Simulation summary

| Formula | Case | Method | Remark | Initial-state ΔBE(O 1s) vs. the O mean in the defect-free film [eV] | Initial-state ΔBE(O 1s) vs. the same atom without the defect [eV] |
|---|---|---|---|---|---|
| glassy InGaZnO₄ | O atom (bonded to 2 In and 2 Zn; 2.82 Å from the defect) at an O vacancy (charge 0; the missing O was bonded to 3 In and 1 Ga; nearest metals Ga at 1.4 Å, In at 1.9 Å, In at 2.2 Å, In at 2.6 Å and Ga at 3.4 Å) | r2SCAN | not checked against measurements; a learned potential made the glass; with the core hole its sign may differ | -0.50 | 0.06 |